formula, case, functional, average Bader charge per Sr atom [e], average Bader charge per Zr atom [e], average Bader charge per O atom [e]
antipolar orthorhombic (Pbca) ZrO2 with Sr on 3.12% of the cation sites and compensating vacancies on 1.56% of the O sites, "clamped to the polar phase's (001) plane at 0% biaxial strain, in its own lowest orientation, one quasi-random Zr31SrO63 cell", r2SCAN+rVV10, 1.60, 2.69, -1.35